gallium mononitride (GaN), Be_Ga-Zn_Ga complex, charge -1, spin 1/2, about C1 symmetry, nucleus: Ga with 4 N at 1.94 to 1.97 Å, 3.45 Å from the atom with the most spin by DD-PBE0 on HSE06 geometries (remark: the isotropic part lacks core polarization) -> isotropic hf interaction constant a of ⁶⁹Ga -16.1 MHz, ⁶⁹Ga anisotropic hyperfine parameter b (A∥ = a + 2b) 0.50 MHz
monoclinic gallium sesquioxide, Mg_Ga-Zn_Ga complex, charge -1, spin 1/2, on the Ga site with 4 O at a mean 1.84 Å and the Ga site with 6 O at a mean 2.00 Å, about C1 symmetry, nucleus: Ga with 4 O at 1.83 to 1.86 Å, 3.3 Å from the atom with the most spin by DD-PBE0 on HSE06 geometries (remark: the isotropic part lacks core polarization) -> isotropic hf interaction constant a of ⁶⁹Ga -14.7 MHz, ⁶⁹Ga anisotropic hyperfine parameter b (A∥ = a + 2b) 0.49 MHz